| crystal | theory | result |
|---|---|---|
| O/Au(111) adsorption system | the mean of r²SCAN and BEEF-vdW | O chemisorption energy at 1/4 ML -0.0502 eV |
| Σ3 (112) twin boundary in molybdenum with sulfur replacing the host atoms at one spacious site and one crowded site per 2 boundary unit cells | LDA (SIESTA, on a learned potential's structure, single-ζ) | specific grain boundary resistance 1.030 fΩ m² |
| sulfur in place of silicon on the film side of the interface between amorphous Ti0.50(Si,Ge)0.50 and the underlying Si0.5Ge0.5 (site 2, surrounded by 5 Ti and 2 Si, sample 4) | r²SCAN (VASP, relaxed) | segregation energy E_seg from the bulk -2.34 eV; electron barrier height shift 0.117 eV; V_doped − V_undoped 6.68 Å^3 |
| oxygen on Rh(111), after 3 L of O2 at 300 K | kinetic Monte Carlo on PET-MAD (a learned potential) | oxygen coverage θO 0.53 ML |